Calculated properties

Task: estimate the B2GP-PLYP-D3(BJ)//ωB97X-D3(BJ) result for gaseous Mo(allyl)3 (name: tris(allyl)molybdenum) (remark: not checked against measurements).
Answer: IP_vert 7.04 eV, vertical electron affinity (VEA) 1.19 eV, AEA 1.53 eV and vertical detachment energy of the anion 1.99 eV

Q: What does ωB97M-V//ωB97X-D3(BJ) give for gaseous Rh(NH2) (name: amidorhodium) (remark: not checked against measurements)?
A: The IP_vert is 7.51 eV and the adiabatic IE is 7.52 eV.

Q: What does B2GP-PLYP-D3(BJ)//ωB97X-D3(BJ) give for gaseous GeCl2(NMe2) (name: dichloro(dimethylamido)germanium) (remark: not checked against measurements)?
A: The IP_vert is 8.38 eV, the adiabatic IE is 7.30 eV, the vertical electron affinity (VEA) is 2.07 eV, the AEA is 2.99 eV and the vertical detachment energy of the anion is 3.95 eV.

Task: estimate the r2SCAN-D4//ωB97X-D3(BJ) result for gaseous ZnEt(OSiH3) (name: ethyl(siloxo)zinc) (remark: not checked against measurements).
Answer: IP_vert 9.43 eV, adiabatic IE 9.16 eV, AEA 0.25 eV and vertical detachment energy of the anion 1.26 eV

Task: estimate the PBE0-D3(BJ)//ωB97X-D3(BJ) result for gaseous InMe2(nBu) (name: butyldimethylindium) (remark: not checked against measurements).
Answer: IP_vert 8.31 eV, adiabatic IE 7.32 eV, AEA 0.26 eV and vertical detachment energy of the anion 0.99 eV

Task: estimate the r2SCAN-D4//ωB97X-D3(BJ) result for gaseous GeMe2(SiH3) (name: dimethyl(silyl)germanium) (remark: not checked against measurements).
Answer: IP_vert 7.41 eV, adiabatic IE 6.61 eV, vertical electron affinity (VEA) 0.77 eV, AEA 1.55 eV and vertical detachment energy of the anion 2.13 eV

Q: What does ωB97M-V//ωB97X-D3(BJ) give for gaseous ZnHPh (name: hydrido(phenyl)zinc) (remark: not checked against measurements)?
A: The IP_vert is 9.01 eV and the adiabatic IE is 8.74 eV.

Task: estimate the r2SCAN-D4//ωB97X-D3(BJ) result for gaseous SO2 (name: sulfur dioxide) (remark: this method's mean absolute error is over its lab check's limit).
Answer: IP_vert 12.22 eV and AEA 1.29 eV

Q: What does PBE0-D3(BJ)//ωB97X-D3(BJ) give for gaseous Co(allyl)(CO)2 (name: (allyl)dicarbonylcobalt) (remark: not checked against measurements; the double hybrid and the other functionals disagree)?
A: The IP_vert is 6.95 eV, the adiabatic IE is 6.78 eV and the AEA is 0.91 eV.

Task: estimate the r2SCAN-D4//ωB97X-D3(BJ) result for gaseous InCl2(NSi2H6) (name: dichloro(disilylamido)indium) (remark: not checked against measurements).
Answer: IP_vert 9.46 eV, vertical electron affinity (VEA) 0.98 eV, AEA 2.41 eV and vertical detachment energy of the anion 3.45 eV

Q: What does B2GP-PLYP-D3(BJ)//ωB97X-D3(BJ) give for gaseous BH(OEt) (name: ethoxohydridoboron) (remark: not checked against measurements)?
A: The IP_vert is 7.77 eV, the adiabatic IE is 6.08 eV, the AEA is -0.03 eV and the vertical detachment energy of the anion is 0.27 eV.

Q: What does r2SCAN-D4//ωB97X-D3(BJ) give for gaseous PtF3 (name: platinum trifluoride) (remark: not checked against measurements)?
A: The IP_vert is 11.36 eV, the vertical electron affinity (VEA) is 3.14 eV, the AEA is 3.45 eV and the vertical detachment energy of the anion is 3.73 eV.

Q: What does B2GP-PLYP-D3(BJ)//ωB97X-D3(BJ) give for gaseous Zn(Me-amd)2 (name: bis(N,N'-dimethylacetamidinato)zinc) (remark: not checked against measurements)?
A: The IP_vert is 7.24 eV and the adiabatic IE is 7.01 eV.

Q: What does CCSD(T)//ωB97X-D3(BJ) give for gaseous AlMe2(OH) (name: hydroxodimethylaluminium) (remark: not checked against measurements)?
A: The IP_vert is 10.10 eV and the adiabatic IE is 9.25 eV.

Q: What does ωB97M-V//ωB97X-D3(BJ) give for gaseous RuI2(CO) (name: carbonyldiiodoruthenium) (remark: not checked against measurements)?
A: The IP_vert is 8.83 eV and the AEA is 3.33 eV.

Task: estimate the r2SCAN-D4//ωB97X-D3(BJ) result for gaseous AlMe2F (name: fluorodimethylaluminium) (remark: this method's mean absolute error is over its lab check's limit).
Answer: IP_vert 9.88 eV

Q: What does r2SCAN-D4//ωB97X-D3(BJ) give for gaseous BiMe3 (name: trimethylbismuth) (remark: not checked against measurements)?
A: The IP_vert is 8.26 eV.

Task: estimate the PBE0-D3(BJ)//ωB97X-D3(BJ) result for gaseous GeH3(NEtMe) (name: (ethylmethylamino)germane) (remark: not checked against measurements).
Answer: IP_vert 8.08 eV and adiabatic IE 7.47 eV

Task: estimate the PBE0-D3(BJ)//ωB97X-D3(BJ) result for gaseous FeF2 (name: iron difluoride) (remark: not checked against measurements).
Answer: IP_vert 10.93 eV, adiabatic IE 10.76 eV, vertical electron affinity (VEA) 1.32 eV, AEA 1.34 eV and vertical detachment energy of the anion 1.45 eV

Task: estimate the ωB97M-V//ωB97X-D3(BJ) result for gaseous Ir(C2H4)2 (name: bis(ethylene)iridium) (remark: not checked against measurements).
Answer: IP_vert 7.42 eV, AEA 0.68 eV and vertical detachment energy of the anion 1.17 eV

Q: What does ωB97M-V//ωB97X-D3(BJ) give for gaseous Ru(CO)2 (name: dicarbonylruthenium) (remark: not checked against measurements)?
A: The IP_vert is 7.45 eV, the vertical electron affinity (VEA) is 0.83 eV, the AEA is 1.18 eV and the vertical detachment energy of the anion is 1.85 eV.

Q: What does PBE0-D3(BJ)//ωB97X-D3(BJ) give for gaseous InMe(NEt2) (name: (diethylamido)(methyl)indium) (remark: not checked against measurements)?
A: The IP_vert is 6.99 eV, the adiabatic IE is 5.66 eV, the vertical electron affinity (VEA) is 1.00 eV, the AEA is 1.52 eV and the vertical detachment energy of the anion is 1.79 eV.

Q: What does B2GP-PLYP-D3(BJ)//ωB97X-D3(BJ) give for gaseous BMeF (name: fluoro(methyl)boron) (remark: not checked against measurements)?
A: The IP_vert is 8.40 eV, the vertical electron affinity (VEA) is 0.03 eV, the AEA is 0.24 eV and the vertical detachment energy of the anion is 0.52 eV.

Task: estimate the ωB97M-V//ωB97X-D3(BJ) result for gaseous GaMe(SiMe3) (name: methyl(trimethylsilyl)gallium) (remark: not checked against measurements).
Answer: IP_vert 6.35 eV, adiabatic IE 5.41 eV, vertical electron affinity (VEA) 0.52 eV, AEA 1.10 eV and vertical detachment energy of the anion 1.51 eV

Q: What does r2SCAN-D4//ωB97X-D3(BJ) give for gaseous MoCl3Br (name: bromotrichloromolybdenum) (remark: not checked against measurements)?
A: The IP_vert is 8.55 eV, the adiabatic IE is 8.50 eV, the vertical electron affinity (VEA) is 1.79 eV, the AEA is 2.55 eV and the vertical detachment energy of the anion is 3.18 eV.

Q: What does B2GP-PLYP-D3(BJ)//ωB97X-D3(BJ) give for gaseous IrMe(CO) (name: carbonyl(methyl)iridium) (remark: not checked against measurements)?
A: The IP_vert is 8.17 eV, the adiabatic IE is 8.14 eV, the vertical electron affinity (VEA) is 0.80 eV and the vertical detachment energy of the anion is 2.88 eV.

Q: What does CCSD(T)//ωB97X-D3(BJ) give for gaseous SnF2Br (name: bromodifluorotin) (remark: not checked against measurements)?
A: The IP_vert is 10.18 eV, the adiabatic IE is 9.25 eV, the vertical electron affinity (VEA) is 3.47 eV, the AEA is 4.13 eV and the vertical detachment energy of the anion is 4.58 eV.

Task: estimate the B2GP-PLYP-D3(BJ)//ωB97X-D3(BJ) result for gaseous BMe3(OH2) (name: aquatrimethylboron) (remark: not checked against measurements).
Answer: IP_vert 10.11 eV and adiabatic IE 8.61 eV

Q: What does PBE0-D3(BJ)//ωB97X-D3(BJ) give for gaseous Zn(OEt) (name: ethoxozinc) (remark: not checked against measurements)?
A: The IP_vert is 8.30 eV, the vertical electron affinity (VEA) is 1.35 eV, the AEA is 1.62 eV and the vertical detachment energy of the anion is 1.81 eV.

Q: What does CCSD(T)//ωB97X-D3(BJ) give for gaseous Mo(allyl)(CO) (name: (allyl)(carbonyl)molybdenum) (remark: not checked against measurements; a ground state's spin is unsure)?
A: The IP_vert is 6.85 eV, the vertical electron affinity (VEA) is 0.94 eV, the AEA is 1.02 eV and the vertical detachment energy of the anion is 0.99 eV.

Q: What does B2GP-PLYP-D3(BJ)//ωB97X-D3(BJ) give for gaseous PtBr2 (name: platinum dibromide) (remark: not checked against measurements)?
A: The IP_vert is 10.09 eV, the vertical electron affinity (VEA) is 3.47 eV, the AEA is 3.57 eV and the vertical detachment energy of the anion is 3.75 eV.

Task: estimate the PBE0-D3(BJ)//ωB97X-D3(BJ) result for gaseous SiMe2(NC4H8) (name: dimethyl(pyrrolidino)silicon) (remark: not checked against measurements).
Answer: IP_vert 6.38 eV, adiabatic IE 5.34 eV, vertical electron affinity (VEA) 0.15 eV, AEA 0.70 eV and vertical detachment energy of the anion 1.48 eV